Simulation summary

We ran r²SCAN + SOC on p-type transport in orthorhombic Ba₃ThSe₇ (#44) (remark: The undoped crystal's own electrons and holes change the coefficient by 10 μV/K or more up to 10¹⁹ per cm³ at 900 K, and the second set's often at heavier doping and lower temperature too. Those values hang on the gap, and on giving electrons and holes the same relaxation time. r2SCAN usually makes a gap too narrow. HSE06 gives these bands a gap of 1.72 eV) and found that its highest power factor over relaxation time (300 K) is 10 ×10¹⁰ W/(m K² s), its highest power factor over relaxation time (600 K) is 13 ×10¹⁰ W/(m K² s) and its highest power factor over relaxation time (900 K) is 14 ×10¹⁰ W/(m K² s).
When holes in C4H8Cl2GeO2 (C2/c) is calculated with r²SCAN + SOC, the highest power factor over relaxation time (300 K) is 14 ×10¹⁰ W/(m K² s), the highest power factor over relaxation time (600 K) is 23 ×10¹⁰ W/(m K² s) and the highest power factor over relaxation time (900 K) is 25 ×10¹⁰ W/(m K² s).